Computed values

HSE predicts that a substitutional Si impurity at the P site (Si_P) (next to 1 Al and 3 Ga) in Al2GaP3 (P3m1) (8.33% Si substitution) has a calculated max. energy gap near EF of 1.559 eV and a calculated gap between the highest occupied and lowest unoccupied levels of 0.000 eV.

HSE gives a CdHgSe2(1 1 0) slab (Pmn2_1) (11.4 Å slab) a calculated smallest valence-to-conduction band gap at the same k-point of 1.492 eV.

HSE06@PBE gives lithium iodide (LiI) (Fm-3m) a calculated E_gap of 5.23 eV. In experiments on LiI (Fm-3m), the band gap is 6.1 eV (rock salt, mostly low-temperature values).

GGA-PBEsol predicts that a CHf2N2V(0 1 0) slab (Imm2) (8.9 Å slab) (remark: not the ground state; doubtful) has a workfunction of 3.01 eV.

GGA-PBEsol gives CuAlAsI (I212121) (remark: doubtful: it includes the strain energy of another functional's geometry) an E_f of -0.18 eV/atom.

GGA-PBE predicts that a β-silicon nitride(0001) slab (5.8 Å slab) has a calculated E_gap of 2.35 eV. Measurements on bulk Si3N4 (amorphous) find a band gap of 5.0 eV (stoichiometric).

GGA-PBE predicts that luzonite-type Ga3InP4 has an average volume per atom of 22.2 Å³/atom.

MACE-MPA-0 (machine-learned potential) predicts that the (010) surface of PtNiGeSi (Pmc21) (18.0 Å film) has a γ_surf of 1.45 J m⁻².

r²SCAN gives a Mn3Sn(0001) slab (P6_3/mmc) (6.4 Å slab) (remark: doubtful) a workfunction of 4.33 eV.

GGA-PBE predicts that N5Sc4Y (C2/m) has an average volume per atom of 12.2 Å³/atom.

GGA-PBEsol gives an AlMg(10-10) slab (R-3m) (3.5 Å slab) a γ_surf of 0.93 J m⁻².

GGA-PBEsol predicts that an IrSi2Ti(0 1 0) slab (Pmc2_1) (9.3 Å slab) has a DOS within ~0.2 eV of EF of 0.696 states/eV per atom.